Simulation summary

(110)-oriented RuMo surface [Pm$\bar{3}$m], 11.0 Å thick film
functional: r2SCAN+D3(BJ)-ATM
remark: doubtful: the cells may differ in a second way, such as a distortion that only some of them made, so their differences needn't come from the stated change
surface energy: 2.17 J/m²

SnO2 [I4/m], (100) surface, 10.8 Å film
functional: PBE
ionization potential: 7.22 eV
experiment: SnO2 (P42/mnm): ionisation energy = 7.9 eV

Ge$_{3}$Si [Cm], substitutional antimony on the germanium site (site 2 of 6), 1 of 24 replaced
functional: PBE
lattice constant a: 14.96 Å
lattice constant b: 4.047 Å
lattice constant c: 7.010 Å
mean distance from the doped site to its 4 nearest neighbours: 2.642 Å
change in volume per atom: 2.100 %

RuCoGaAl [P4mm]
functional: PBE
formation energy: -0.45 eV per atom